Computed values

Co7Ni2Cu [P3m1], Mn substituting for Co (site 5 of 7), 14.3% Mn
functional: HSE12
remark: doubtful: the cell isn't fully relaxed
DOS within ~0.4 eV of E_F: 0.285 states/eV per atom
degree of spin polarisation around E_F: -22.86 %
M_tot per cell: 17.31 μB
largest single-site spin moment (m_max): 3.978 μB

In2AsSb [Pm], neutral In vacancy (site 3 of 6), 24-atom cell
functional: r2SCAN
computed electronic gap between occupied and empty levels: 0.000 eV

ilmenite-type SnCaO3, Sr dopant on a Ca site, site fraction 1/6
functional: PBEsol
ΔE_sub: 0.4 eV

K2Sn2S5 [C2/c], As substituting for S (site 1 of 3), 1 in 20
functional: HSE06
ΔE_sub: 1.8 eV